DFT results

formula	space group	case	functional	remark	energy relative to the ordered I212121 structure [meV per atom]
zinc-blende Si0.5Ge0.5	-	-	PET-OMAD-S (machine-learned potential)	-	1.730
triclinic GeSSe	P1, no. 1	-	PBE+D3(BJ)	doubtful: it includes the strain energy of another functional's geometry	0.331
orthorhombic CuGaSSe	Pmm2, no. 25	-	PET-OMAD-S (machine-learned potential)	-	9.083
triclinic AgGaSSe	P1, no. 1	P1 order with 67% unlike pairs	HSE06	doubtful: it includes the strain energy of another functional's geometry	-1.621
tetragonal ordered Sn0.125Si0.375Ge0.5	P-4m2, no. 115	-	TPSS	doubtful: it includes the strain energy of another functional's geometry	7.171
monoclinic InGaPAs	Pc, no. 7	P1 order with 50% unlike pairs	PBE	-	-6.525
monoclinic SnSSe	C2, no. 5	C2 order	PBEsol	-	0.286
tetragonal ordered CdS0.5Se0.5	P-4m2, no. 115	P-4m2 order with 67% unlike pairs	HSE06	doubtful: it includes the strain energy of another functional's geometry	2.013
orthorhombic BeSiCO	Amm2, no. 38	-	PBE+D3	doubtful: it includes the strain energy of another functional's geometry	76.16
AgInSTe	C2	C2 order	PBE	-	2.925